Computed values

- Ge(111), with one H on each top Ge atom, after adsorbing 4.8 HCl per nm², 1.25 nm² cell: r2SCAN+rVV10 (remark: a rebuilt layer, which a real surface needn't reach; from a provisional projection) ICOHP prior to modification, averaged over the intact Ge–Ge back bonds of a lifted surface Ge that ends up bound to 1 added Cl -5.29 eV, modified-surface mean ICOHP for the intact backbonds to Ge at a lifted surface Ge atom that binds 1 of the introduced Cl atoms -5.25 eV